W2ReSi6 [C2/m] by r²SCAN → calculated density 10.04 g/cc, signed distance to the hull of all other phases (positive above) 54 meV atom⁻¹, atomisation energy per atom 6.00 eV per atom, N(E_F) 0.23 per eV per atom
Pb₃SnTe₄(121) [Pmm2] by r2SCAN+rVV10 → γ_surf 0.41 J/m²